First-principles data

Ga6 Mg1 (P4/nbm, tetragonal) by r2SCAN → average QTAIM charge of Mg 1.56 e, average QTAIM charge of Ga -0.26 e
Cr2 Np1 Rb3 Se6 (C2/m, monoclinic) by r2SCAN+rVV10 → conduction-band effective mass at 19° from [101̄] 1.8 mₑ, electron effective mass along the b axis 2.6 mₑ, conduction-band effective mass at 8° from [101] 5.1 mₑ
C₃H₈BrNPd (P2₁/c, monoclinic) by r2SCAN+rVV10 → average QTAIM charge of N -1.13 e, average QTAIM charge of H 0.20 e, average QTAIM charge of Pd 0.45 e, average QTAIM charge of C -0.12 e, average QTAIM charge of Br -0.60 e
F8 Mg1 Sc2 (C2/m, monoclinic) by r2SCAN → magnitude of e²qQ/h at the Sc site 24.8 MHz, max. NQR freq. (Sc) 5.20 MHz